Calculated properties

We ran r2SCAN on ScSbO₃ [Pnma] and found that its mass density is 5.55 g/cm3, its decomposition energy (negative if stable) is 154 meV/atom and its E_coh is 5.50 eV per atom.
Measurements on HF (Cmc21) find a density of 1.663 g/cm³ (solid, solid state). We ran r²SCAN+rVV10 on HF (hydrogen fluoride) [Cmc2₁] and found that its mass density is 2.03 g/cm3, its decomposition energy (negative if stable) is -1636 meV/atom and its E_coh is 3.27 eV per atom.
We ran PBEsol on Li₂Ba₃Zr(PO₄)₄ [P-3] and found that its mass density is 4.03 g/cm3 and its decomposition energy (negative if stable) is 12 meV/atom.
We ran r²SCAN+U on Bi₅V₃O₁₅ [P1] and found that its mass density is 7.42 g/cm3 and its decomposition energy (negative if stable) is 13 meV/atom.
When KTl₁₅Bi₄ [P4/mmm] is calculated with r²SCAN+rVV10, the mass density is 10.76 g/cm3, the decomposition energy (negative if stable) is 13 meV/atom, the E_coh is 2.38 eV per atom and the N(E_F) is 0.34 per eV per atom.
When Sc3ZrC3O [Pm-3m] is calculated with r2SCAN, the mass density is 4.65 g/cm3, the decomposition energy (negative if stable) is 36 meV/atom, the E_coh is 6.87 eV per atom and the N(E_F) is 0.26 per eV per atom.
When In6Ga4Te25 [C2/m] is calculated with r²SCAN+rVV10, the mass density is 5.86 g/cm3, the decomposition energy (negative if stable) is 8 meV/atom and the E_coh is 2.88 eV per atom.
When LaY₂Al₉ [R-3m] is calculated with r2SCAN, the mass density is 3.89 g/cm3, the decomposition energy (negative if stable) is 28 meV/atom, the E_coh is 4.16 eV per atom and the N(E_F) is 0.44 per eV per atom.